Relaxed structures from a DFT study of Fe at the Σ5 (310)[001] symmetric tilt grain boundary in fcc Cu

They can include metastable forms and reference structures, such as a clean host or a free molecule. Learned potentials proposed many of the starting structures, and made any amorphous part.

A slab (Cu159Fe, net moment 3.3 μB), relaxed in r2SCAN with the first 24 atoms held:
160
Lattice="7.1513 5.6536 0 -7.1513 5.6536 0 0 0 35.08" pbc="T T F"
Cu -0.896 1.426 16.55
Cu -4.472 7.081 16.55
Cu -0.896 7.08 16.55
Cu 2.679 7.08 16.55
Cu -2.684 3.153 16.962
Cu 0.891 3.153 16.962
Cu -2.684 8.807 16.962
Cu 0.891 8.807 16.962
Cu 0.891 0.918 18.105
Cu -4.472 4.739 18.09
Cu -0.896 4.739 18.09
Cu 2.679 4.74 18.09
Cu -2.684 6.572 18.105
Cu 0.891 6.572 18.105
Cu 4.467 6.572 18.105
Cu -0.896 10.393 18.09
Cu -2.684 3.146 19.253
Cu 0.891 3.147 19.253
Cu -2.684 8.8 19.253
Cu 0.891 8.8 19.253
Cu -0.896 1.416 19.671
Cu -4.472 7.071 19.671
Cu -0.896 7.07 19.671
Cu 2.679 7.07 19.671
Cu -4.493 4.839 6.463
Cu -0.89 4.858 6.508
Cu 2.672 4.876 6.495
Cu -0.876 10.525 6.493
Fe -2.721 6.572 6.901
Cu 0.914 0.875 6.989
Cu 0.886 6.529 6.995
Cu 4.475 6.52 6.998
Cu -0.888 2.552 7.478
Cu 2.658 2.587 7.498
Cu -0.871 8.224 7.471
Cu 2.683 8.203 7.476
Cu -2.691 4.224 7.997
Cu 0.889 4.239 8.029
Cu 4.476 4.221 7.999
Cu 0.904 9.885 8.024
Cu -4.458 5.974 8.625
Cu -0.904 5.995 8.634
Cu 2.683 5.978 8.634
Cu 6.266 5.978 8.631
Cu 0.893 2.024 9.196
Cu -2.675 7.686 9.19
Cu 0.9 7.68 9.196
Cu 4.473 7.675 9.191
Cu -0.898 3.711 9.746
Cu -4.466 3.704 9.752
Cu 2.685 3.715 9.762
Cu -0.89 9.366 9.754
Cu -6.253 5.392 10.313
Cu -2.681 5.393 10.302
Cu 0.893 5.395 10.315
Cu 4.474 5.39 10.309
Cu -0.893 1.435 10.883
Cu -4.466 7.091 10.878
Cu -0.892 7.092 10.887
Cu 2.686 7.086 10.885
Cu -2.68 3.132 11.452
Cu 0.892 3.134 11.454
Cu -2.679 8.787 11.459
Cu 0.896 8.786 11.455
Cu -4.466 4.828 12.015
Cu -0.896 4.827 12.016
Cu 2.684 4.828 12.021
Cu -0.893 10.482 12.02
Cu 0.897 0.863 12.576
Cu -2.682 6.516 12.575
Cu 0.894 6.516 12.579
Cu 4.471 6.515 12.579
Cu -0.894 2.562 13.144
Cu 2.681 2.562 13.143
Cu -0.893 8.216 13.146
Cu 2.683 8.216 13.145
Cu -2.683 4.261 13.718
Cu 0.892 4.261 13.718
Cu 4.469 4.262 13.722
Cu 0.894 9.915 13.718
Cu -4.471 5.954 14.284
Cu -0.897 5.954 14.284
Cu 2.679 5.954 14.285
Cu 6.257 5.954 14.284
Cu 0.892 1.977 14.824
Cu -2.684 7.631 14.824
Cu 0.892 7.631 14.824
Cu 4.468 7.631 14.824
Cu -4.472 3.718 15.404
Cu -0.897 3.717 15.403
Cu 2.679 3.718 15.403
Cu -0.895 9.371 15.404
Cu -6.259 5.379 16.006
Cu -2.684 5.379 16.006
Cu 0.891 5.379 16.006
Cu 4.468 5.38 16.006
Cu -6.26 5.373 20.199
Cu -2.685 5.373 20.199
Cu 0.891 5.373 20.2
Cu 4.467 5.373 20.2
Cu -4.472 3.713 20.801
Cu -0.897 3.713 20.801
Cu 2.679 3.713 20.801
Cu -0.896 9.366 20.802
Cu 0.893 1.97 21.392
Cu -2.683 7.623 21.393
Cu 0.892 7.623 21.393
Cu 4.468 7.623 21.393
Cu -4.47 5.944 21.931
Cu -0.894 5.944 21.932
Cu 2.682 5.944 21.932
Cu 6.257 5.944 21.931
Cu -2.682 4.255 22.488
Cu 0.894 4.255 22.487
Cu 4.47 4.255 22.488
Cu 0.894 9.909 22.488
Cu -0.894 2.56 23.066
Cu 2.682 2.56 23.066
Cu -0.893 8.214 23.066
Cu 2.682 8.213 23.066
Cu 0.894 0.859 23.637
Cu -2.682 6.513 23.637
Cu 0.894 6.513 23.637
Cu 4.469 6.513 23.636
Cu -4.47 4.822 24.195
Cu -0.894 4.822 24.195
Cu 2.681 4.822 24.195
Cu -0.894 10.476 24.195
Cu -2.682 3.127 24.762
Cu 0.894 3.127 24.762
Cu -2.682 8.781 24.762
Cu 0.894 8.78 24.762
Cu -0.893 1.441 25.332
Cu -4.469 7.095 25.332
Cu -0.893 7.095 25.332
Cu 2.682 7.094 25.332
Cu -6.257 5.412 25.892
Cu -2.681 5.412 25.892
Cu 0.894 5.412 25.892
Cu 4.47 5.412 25.892
Cu -4.468 3.712 26.442
Cu -0.892 3.712 26.442
Cu 2.683 3.712 26.442
Cu -0.892 9.366 26.442
Cu 0.897 1.958 27.066
Cu -2.679 7.611 27.066
Cu 0.897 7.611 27.066
Cu 4.472 7.611 27.067
Cu -4.468 5.944 27.606
Cu -0.892 5.944 27.606
Cu 2.684 5.944 27.606
Cu 6.259 5.944 27.606
Cu -2.679 4.256 28.079
Cu 0.897 4.256 28.079
Cu 4.472 4.256 28.079
Cu 0.897 9.91 28.079
Cu -0.892 2.603 28.58
Cu 2.684 2.604 28.58
Cu -0.891 8.257 28.58
Cu 2.684 8.257 28.58
